| formula | space group | theory | lowest zone-centre optic mode frequency (negative when imaginary) [cm-1] |
|---|---|---|---|
| ordered Ca<sub>5</sub>Mg<sub>0.5</sub>Cd<sub>0.5</sub> | I4/mmm | MACE-MPA-0 (machine-learned potential) | 49.14 |